A-La₂O₃, Si_La–V_La, charge -1, spin 1/2, about C1 symmetry, nucleus: Si with 4 O at 1.63 to 1.68 Å and 1 La at 3.25 Å, part of the defect, 3.85 Å from the atom with the most spin by HSE06 (remark: this charge is never the stable one) → net spin on the atom (in its Voronoi cell) 0.000 electrons
cubic Y₂O₃, F_O–N_O, charge -1, spin 1/2, about C1 symmetry, nucleus: O with 4 Y at 2.21 to 2.30 Å, 4.56 Å from the atom with the most spin by r²SCAN on HSE06 geometries (remark: this charge is never the stable one) → net spin on the atom (in its Voronoi cell) 0.067 electrons
C (Fd-3m), Mg on C's site next to Sn on C's site, charge -1, spin 1/2, about C1 symmetry, nucleus: Mg with 9 C at 1.82 to 2.07 Å and 1 Sn at 2.30 Å, part of the defect, 1.82 Å from the atom with the most spin by DD-PBE0 on HSE06 geometries → net spin on the atom (in its Voronoi cell) 0.016 electrons
zinc-blende InP (F-43m), In on P's site, charge +3, spin 1/2, about Cs symmetry, nucleus: In with 4 P at 2.54 to 2.61 Å, 5.8 Å from the atom with the most spin, mean of 2 alike by HSE06 (remark: this charge is never the stable one) → net spin on the atom (in its Voronoi cell) 0.018 electrons, net s spin on the atom (in its PAW sphere) 0.003 electrons, net p spin on the atom (in its PAW sphere) 0.014 electrons, net d spin on the atom (in its PAW sphere) 0.004 electrons
zinc-blende SiGe, Ag_Si defect, an ordered alloy, charge +1, spin 1, about Cs symmetry, nucleus: Ge with 3 Si at 2.38 to 2.39 Å and 1 Ag at 2.52 Å, with the most spin by HSE06 → net spin on the atom (in its Voronoi cell) 0.287 electrons, net s spin on the atom (in its PAW sphere) 0.016 electrons, net p spin on the atom (in its PAW sphere) 0.155 electrons, net d spin on the atom (in its PAW sphere) 0.003 electrons
4H-SiC (#186), F_C–Ti_Si, 4H polytype, charge 0, spin 1/2, on the hexagonal site of Si and the quasi-cubic site of C, about Cs symmetry, nucleus: Si with 4 C at 1.87 to 1.90 Å, 3.25 Å from the atom with the most spin, mean of 2 alike by DD-PBE0 on HSE06 geometries → net spin on the atom (in its Voronoi cell) 0.002 electrons
monoclinic ZrO₂, Ir_Zr defect, charge 0, spin 1/2, about C1 symmetry, nucleus: Zr with 7 O at 2.05 to 2.26 Å, 3.2 Å from the atom with the most spin by PBEsol on HSE06 geometries → net spin on the atom (in its Voronoi cell) 0.004 electrons
HfZrO₄ (#7), La_Zr–W_Hf, polar orthorhombic phase, Hf and Zr in alternate (001) planes, charge 0, spin 1/2, about C1 symmetry, nucleus: Zr with 7 O at 2.03 to 2.26 Å, 3.48 Å from the atom with the most spin by HSE06 → net spin on the atom (in its Voronoi cell) 0.003 electrons, net s spin on the atom (in its PAW sphere) 0.002 electrons, net d spin on the atom (in its PAW sphere) 0.002 electrons